In₃GaTeSe₃ [P3m1], -1.2% strain applied along the [11̄00] axis by PBE+D3(BJ) => total energy per atom referenced to zero strain 0.704 meV atom⁻¹, uniaxial stress (+ tensile, − compressive) -0.630 GPa
rock-salt lanthanum nitride, +1% biaxial strain parallel to (001) by PBEsol+SOC => total energy per atom referenced to zero strain 2.350 meV atom⁻¹, half-trace of the in-plane stress tensor (compression negative) 2.200 GPa
anatase-type zirconia, (001) plane strained biaxially by +2%, remaining dimensions unchanged by rigid-ion Morse (force field) => total energy per atom referenced to zero strain 19.97 meV atom⁻¹, half-trace of the in-plane stress tensor (compression negative) 10.55 GPa
ordered GaAs₀.₅Sb₀.₅ [Pmm2], +2% biaxial strain parallel to (001) by DFT (PBE) => total energy per atom referenced to zero strain 5.568 meV atom⁻¹, half-trace of the in-plane stress tensor (compression negative) 1.653 GPa
InGa₃Al₂P₆ [P4̄m2], -3% biaxial strain parallel to (110) by PET-OMat-S (machine-learned potential) => total energy per atom referenced to zero strain 15.39 meV atom⁻¹, half-trace of the in-plane stress tensor (compression negative) -3.934 GPa
Ru₂Ni [P4/nmm], +2% biaxial strain parallel to (100) by PET-MAD-S 1.6 (machine-learned potential) => total energy per atom referenced to zero strain 13.87 meV atom⁻¹, half-trace of the in-plane stress tensor (compression negative) 8.720 GPa
ZrPtS2Se2 [P3m1], +0.75% shear strain between [0001] and [1-100] by PBE+D3(BJ) => total energy per atom referenced to zero strain 0.042 meV atom⁻¹, shear stress τ 0.072 GPa
vacancy-ordered double perovskite cesium tin(IV) iodide, (001) plane strained biaxially by -3%, remaining dimensions unchanged by WC => total energy per atom referenced to zero strain 10.05 meV atom⁻¹, half-trace of the in-plane stress tensor (compression negative) -1.505 GPa
MoReS₂Se₂, 2D slab, under an in-plane biaxial strain of +1.5% by PET-MAD-S 1.6 (machine-learned potential) => total energy per atom referenced to zero strain 4.700 meV atom⁻¹, mean in-plane 2D stress (positive = tensile) 1.605 N/m
MgCd2S3 [P63mc], +2% biaxial strain in the (10-10) plane, other dimensions held by PET-MAD-S 1.6 (machine-learned potential) => total energy per atom referenced to zero strain 7.800 meV atom⁻¹, half-trace of the in-plane stress tensor (compression negative) 2.470 GPa
PbSn₄S₅ [I4/mmm], -2% strain applied along the [110] axis by DFT (LDA) => total energy per atom referenced to zero strain 5.322 meV atom⁻¹, uniaxial stress (+ tensile, − compressive) -3.739 GPa
titanium orthosilicate (TiSiO₄) [Cmmm], (001) plane strained biaxially by +2%, remaining dimensions unchanged by rigid-ion Morse (force field) => total energy per atom referenced to zero strain 12.61 meV atom⁻¹, half-trace of the in-plane stress tensor (compression negative) 10.09 GPa
SnGe₂SiO₈ [Cmm2], -2% biaxial strain parallel to (001) by rigid-ion Morse (force field) => total energy per atom referenced to zero strain 12.75 meV atom⁻¹, half-trace of the in-plane stress tensor (compression negative) -10.86 GPa
Rb₂Zn₃GeAs₄ [C222], -1% biaxial strain parallel to (001) by DFT (PBEsol) => total energy per atom referenced to zero strain 0.847 meV atom⁻¹, half-trace of the in-plane stress tensor (compression negative) -0.489 GPa
Mo₄S₄SeTe₃ [Pm], -0.5% biaxial strain parallel to (001) by PET-OMat-S+D3(BJ) (machine-learned potential) => total energy per atom referenced to zero strain 0.638 meV atom⁻¹, half-trace of the in-plane stress tensor (compression negative) -1.014 GPa
Ti2CO2 [I-4m2], +2.4% biaxial strain in the (110) plane by PBE+D3(BJ) => total energy per atom referenced to zero strain 3.525 meV atom⁻¹, half-trace of the in-plane stress tensor (compression negative) 1.973 GPa
BaTiO₂S [Pmm2], -0.8% biaxial strain parallel to (010) by DFT (PBE) => total energy per atom referenced to zero strain 1.297 meV atom⁻¹, half-trace of the in-plane stress tensor (compression negative) -1.307 GPa
Fe₂PtPd [P4/mmm], -1% biaxial strain parallel to (100) by MACE-MPA-0 (machine-learned potential) => total energy per atom referenced to zero strain 1.942 meV atom⁻¹, half-trace of the in-plane stress tensor (compression negative) -2.240 GPa
zinc-blende mercury selenide, +1.2% biaxial strain parallel to (111) by DFT (LDA) => total energy per atom referenced to zero strain 2.234 meV atom⁻¹, half-trace of the in-plane stress tensor (compression negative) 1.070 GPa
copper silver selenide (AgCuSe) [P4/nmm], +0.5% strain applied along the [110] axis by PET-OMAD-S (machine-learned potential) => total energy per atom referenced to zero strain 0.039 meV atom⁻¹, uniaxial stress (+ tensile, − compressive) 0.138 GPa
ordered In₀.₇₅Ga₀.₂₅Se [P3m1], +2% [112̄0] uniaxial strain, lateral dimensions fixed by PBE+D3(BJ) => total energy per atom referenced to zero strain 1.939 meV atom⁻¹, uniaxial stress (+ tensile, − compressive) 1.304 GPa
SnSi₂CGe₂ [Cm], (001) plane strained biaxially by +2.4%, remaining dimensions unchanged by DFT (PBE) => total energy per atom referenced to zero strain 12.20 meV atom⁻¹, half-trace of the in-plane stress tensor (compression negative) 4.095 GPa
CaHfPd₄P₄ [C2/m], +2% [010] uniaxial strain, lateral dimensions fixed by MACE-MPA-0 (machine-learned potential) => total energy per atom referenced to zero strain 2.964 meV atom⁻¹, uniaxial stress (+ tensile, − compressive) 2.889 GPa
LuInGaAlO6 [Cm], -1.2% uniaxial strain along [010] by PET-OMAD-S (machine-learned potential) => total energy per atom referenced to zero strain 0.587 meV atom⁻¹, uniaxial stress (+ tensile, − compressive) -0.890 GPa